When K2Sb2B2O7 (space group No. 164) is calculated with r2SCAN+rVV10, the mass density is 4.34 g/cm3, the ΔE vs. competing phases is 13 meV/atom and the atomisation energy per atom is 5.17 eV per atom. We ran r2SCAN meta-GGA on Ti2BiNaO6 (space group No. 26) and found that its magnetic moment is 0.0 μB/atom.